Simulation summary

- cadmium tin phosphide in R3m: MACE-MPA-0 (machine-learned potential) lowest zone-center optical phonon frequency (negative if imaginary) 52.15 1/cm